DFT results

* Ca3O7Zr2 (Cmcm), (100) slab: r2SCAN (remark: perhaps lowered by a distortion) γ_surf 1.16 J/m²
* InPd7Si2 (I4/mmm), compare: mixture: LDA V_0 (LDA) 14.87 Å³/atom, LDA formation energy -0.659 eV atom⁻¹
* rocksalt niobium(IV) carbide, dilute Se solute: r2SCAN enthalpy of solution of Se substituting for C 2.64 eV, enthalpy of solution of Se substituting for C at the solubility limit 3.65 eV, ΔV per Se-for-C substitution 14.3 Å3
* ZnIn2SnP4 (I-42m), Al on Zn's site: a hydrogen-like model (on r2SCAN's band mass) (remark: a hydrogen-like estimate) HSE06 ionization energy of the deepest defect level, measured from the nearer band edge 0.01 eV, Al donor level below the conduction band minimum (HSE06) 0.01 eV